Calculated properties

formula	system	theory	remark	result
underdense amorphous InGaZnO4 of density 5.24 g/cm³	O atom (neighbours Ga at 1.83 Å (which has 4 O), Ga at 1.86 Å (5 O), Zn at 1.95 Å (3 O)), melt-quench model no. 3, without defects, 1 eV smearing, energy calibration from the experimental ZnO peak position	LAK with a full core hole on r2SCAN geometries	not checked against measurements; a learned potential made the glass	oxygen K-shell absorption cross-section σ at the spectrum's only peak 1.17 Mb
amorphous indium gallium zinc oxide with an atomic ratio of In:Ga:Zn = 2:1:1	O atom (neighbours Ga at 1.82 Å (which has 4 O), In at 2.19 Å (6 O), In at 2.34 Å (6 O), In at 2.35 Å (5 O)), melt-quench model no. 4, without defects, 1 eV smearing, energy calibration from the experimental ZnO peak position	r2SCAN with a full core hole	not checked against measurements; a learned potential made the glass	absolute height of the 1st of 2 peaks in the oxygen K-edge absorption spectrum 1.01 Mb; O K-edge absorption cross section at the 2nd of 2 peaks 0.71 Mb
amorphous indium gallium zinc oxide with an atomic ratio of In:Ga:Zn = 1:2:1	O atom (of a hydroxyl; neighbours Ga at 1.87 Å (which has 4 O), Zn at 1.98 Å (4 O); H at 0.987 Å; 0.99 Å from the defect) at interstitial H (charge +1; as a hydroxyl; nearest metals Zn at 2.4 Å, Ga at 2.4 Å, In at 2.4 Å, Ga at 2.8 Å and In at 2.8 Å), broadening width 1 eV, energies corrected to reproduce the experimental peak in ZnO	r2SCAN with a full core hole	not checked against measurements; a learned potential made the glass	absolute height of the 1st of 2 peaks in the oxygen K-edge absorption spectrum 1.52 Mb; O K-edge absorption cross section at the 2nd of 2 peaks 0.68 Mb
amorphous indium gallium zinc oxide with an atomic ratio of In:Ga:Zn = 5:1:3	O atom (neighbours Zn at 2.02 Å (which has 4 O), Zn at 2.06 Å (4 O), In at 2.20 Å (6 O)), melt-quench model no. 3, without defects, 1 eV smearing, energy calibration from the experimental ZnO peak position	LAK with a full core hole on r2SCAN geometries	not checked against measurements; a learned potential made the glass	absolute height of the 1st of 3 peaks in the oxygen K-edge absorption spectrum 0.93 Mb; O K-edge absorption cross section at the 2nd of 3 peaks 0.66 Mb; O K-edge XANES intensity at the top of peak 3 of 3 (as a cross section) 0.50 Mb
amorphous indium gallium zinc oxide with an atomic ratio of In:Ga:Zn = 4:2:3	O atom (neighbours Zn at 1.93 Å (which has 4 O), Zn at 2.01 Å (4 O), In at 2.17 Å (6 O), In at 2.24 Å (6 O)), melt-quench model no. 1, without defects, 1 eV smearing, energy calibration from the experimental ZnO peak position	LAK with a full core hole on r2SCAN geometries	not checked against measurements; a learned potential made the glass	absolute height of the 1st of 2 peaks in the oxygen K-edge absorption spectrum 0.93 Mb; O K-edge absorption cross section at the 2nd of 2 peaks 1.00 Mb
In-Zn-O in the amorphous phase (In:Zn at. ratio 1:3)	mean spectrum of 8 random O atoms, melt-quench model no. 4, without defects, 1 eV smearing, energy calibration from the experimental ZnO peak position	r2SCAN with half a core hole	not checked against measurements; a learned potential made the glass	oxygen K-shell absorption cross-section σ at the spectrum's only peak 1.07 Mb
In-Ga-O in the amorphous phase (In:Ga at. ratio 3:1)	O atom (neighbours Ga at 1.91 Å (which has 4 O), In at 2.18 Å (5 O), In at 2.29 Å (6 O), In at 2.36 Å (6 O); 3.76 Å from the defect) at an O vacancy (charge +2; the missing O was bonded to 2 In and 2 Ga; nearest metals In at 2.2 Å, Ga at 2.4 Å, In at 2.5 Å, Ga at 2.6 Å and Ga at 3.4 Å), broadening width 1 eV, energies corrected to reproduce the experimental peak in ZnO	r2SCAN with a full core hole	not checked against measurements; a learned potential made the glass; includes a lasting rearrangement of the glass	absolute height of the 1st of 3 peaks in the oxygen K-edge absorption spectrum 1.38 Mb; O K-edge absorption cross section at the 2nd of 3 peaks 0.77 Mb; O K-edge XANES intensity at the top of peak 3 of 3 (as a cross section) 0.49 Mb
In-Ga-O in the amorphous phase (In:Ga at. ratio 1:1)	O atom (neighbours Ga at 1.86 Å (which has 3 O), Ga at 1.94 Å (5 O), In at 2.07 Å (7 O); 3.32 Å from the defect) at an O vacancy (charge 0; the missing O was bonded to 1 In and 2 Ga; nearest metals Ga at 1.6 Å, In at 1.6 Å, Ga at 2.7 Å, Ga at 3.0 Å and In at 3.2 Å), broadening width 1 eV, energies corrected to reproduce the experimental peak in ZnO	r2SCAN with half a core hole	not checked against measurements; a learned potential made the glass	absolute height of the 1st of 3 peaks in the oxygen K-edge absorption spectrum 0.78 Mb; O K-edge absorption cross section at the 2nd of 3 peaks 0.81 Mb; O K-edge XANES intensity at the top of peak 3 of 3 (as a cross section) 1.18 Mb
amorphous indium gallium zinc oxide with an atomic ratio of In:Ga:Zn = 3:1:1	O atom (neighbours Zn at 1.91 Å (which has 4 O), Zn at 2.03 Å (5 O), In at 2.16 Å (6 O), Zn at 2.28 Å (5 O)), melt-quench model no. 1, without defects, 1 eV smearing, energy calibration from the experimental ZnO peak position	LAK with a full core hole on r2SCAN geometries	not checked against measurements; a learned potential made the glass	absolute height of the 1st of 4 peaks in the oxygen K-edge absorption spectrum 1.03 Mb; O K-edge absorption cross section at the 2nd of 4 peaks 0.78 Mb; O K-edge XANES intensity at the top of peak 3 of 4 (as a cross section) 0.48 Mb; σ_abs at the 4th of 4 O K-edge maxima 0.40 Mb
amorphous indium gallium zinc oxide with an atomic ratio of In:Ga:Zn = 2:1:2	O atom (neighbours Ga at 1.84 Å (which has 4 O), Zn at 2.09 Å (4 O), In at 2.23 Å (6 O), In at 2.30 Å (6 O)), melt-quench model no. 4, without defects, 1 eV smearing, energy calibration from the experimental ZnO peak position	LAK with a full core hole on r2SCAN geometries	not checked against measurements; a learned potential made the glass	absolute height of the 1st of 4 peaks in the oxygen K-edge absorption spectrum 1.06 Mb; O K-edge absorption cross section at the 2nd of 4 peaks 0.76 Mb; O K-edge XANES intensity at the top of peak 3 of 4 (as a cross section) 0.58 Mb; σ_abs at the 4th of 4 O K-edge maxima 0.43 Mb
amorphous indium gallium zinc oxide with an atomic ratio of In:Ga:Zn = 10:1:1	O atom (neighbours Ga at 1.90 Å (which has 4 O), In at 2.09 Å (5 O), In at 2.29 Å (6 O), In at 2.29 Å (4 O); 2.69 Å from the defect) at an O vacancy (charge 0; the missing O was bonded to 3 In; nearest metals In at 2.0 Å, In at 2.1 Å, In at 2.3 Å, In at 2.9 Å and Zn at 3.2 Å), broadening width 1 eV, energies corrected to reproduce the experimental peak in ZnO	r2SCAN with half a core hole	not checked against measurements; a learned potential made the glass; it may ionize in a larger cell	absolute height of the 1st of 3 peaks in the oxygen K-edge absorption spectrum 0.68 Mb; O K-edge absorption cross section at the 2nd of 3 peaks 0.94 Mb; O K-edge XANES intensity at the top of peak 3 of 3 (as a cross section) 0.94 Mb
amorphous In-Ga-Zn oxide (In:Ga:Zn = 5:1:6)	O atom (neighbours Zn at 1.96 Å (which has 4 O), Ga at 1.99 Å (3 O), Zn at 2.00 Å (4 O), Zn at 2.09 Å (4 O); 3.05 Å from the defect) at an O vacancy (charge 0; the missing O was bonded to 1 In, 1 Ga and 1 Zn; nearest metals Ga at 1.5 Å, Zn at 1.7 Å, In at 2.4 Å, Zn at 3.2 Å and In at 3.7 Å), 1 eV broadening, energy scale calibrated to ZnO's measured peak	r2SCAN with a full core hole	not checked against measurements; a learned potential made the glass	oxygen K-shell absorption cross-section σ at the spectrum's only peak 1.26 Mb
amorphous In-Ga-Zn oxide (In:Ga:Zn = 4:1:1)	O atom (neighbours Ga at 1.88 Å (which has 4 O), In at 2.22 Å (6 O), Zn at 2.28 Å (5 O), In at 2.35 Å (6 O)), defect-free, quenched sample 3, 1 eV broadening, energy scale calibrated to ZnO's measured peak	LAK with a full core hole on r2SCAN geometries	not checked against measurements; a learned potential made the glass	absolute height of the 1st of 3 peaks in the oxygen K-edge absorption spectrum 1.20 Mb; O K-edge absorption cross section at the 2nd of 3 peaks 0.85 Mb; O K-edge XANES intensity at the top of peak 3 of 3 (as a cross section) 0.47 Mb
amorphous indium gallium zinc oxide with an atomic ratio of In:Ga:Zn = 3:1:2	O atom (neighbours Ga at 1.83 Å (which has 5 O), Zn at 1.90 Å (4 O), In at 2.12 Å (6 O)), melt-quench model no. 4, without defects, 1 eV smearing, energy calibration from the experimental ZnO peak position	LAK with a full core hole on r2SCAN geometries	not checked against measurements; a learned potential made the glass	absolute height of the 1st of 4 peaks in the oxygen K-edge absorption spectrum 1.37 Mb; O K-edge absorption cross section at the 2nd of 4 peaks 0.67 Mb; O K-edge XANES intensity at the top of peak 3 of 4 (as a cross section) 0.47 Mb; σ_abs at the 4th of 4 O K-edge maxima 0.44 Mb
amorphous In-Ga-Zn oxide (In:Ga:Zn = 1:1:2)	O atom (neighbours Zn at 1.91 Å (which has 4 O), Zn at 1.98 Å (4 O), In at 2.04 Å (4 O), In at 2.32 Å (6 O)), defect-free, quenched sample 4, 1 eV broadening, energy scale calibrated to ZnO's measured peak	LAK with a full core hole on r2SCAN geometries	not checked against measurements; a learned potential made the glass	absolute height of the 1st of 3 peaks in the oxygen K-edge absorption spectrum 0.89 Mb; O K-edge absorption cross section at the 2nd of 3 peaks 0.94 Mb; O K-edge XANES intensity at the top of peak 3 of 3 (as a cross section) 0.49 Mb
In-Zn-O in the amorphous phase (In:Zn at. ratio 1:1)	O atom (neighbours Zn at 2.07 Å (which has 5 O), Zn at 2.09 Å (4 O), In at 2.12 Å (6 O), In at 2.18 Å (6 O)), melt-quench model no. 4, without defects, 1 eV smearing, energy calibration from the experimental ZnO peak position	r2SCAN with a full core hole	not checked against measurements; a learned potential made the glass	absolute height of the 1st of 4 peaks in the oxygen K-edge absorption spectrum 0.99 Mb; O K-edge absorption cross section at the 2nd of 4 peaks 0.99 Mb; O K-edge XANES intensity at the top of peak 3 of 4 (as a cross section) 0.61 Mb; σ_abs at the 4th of 4 O K-edge maxima 0.53 Mb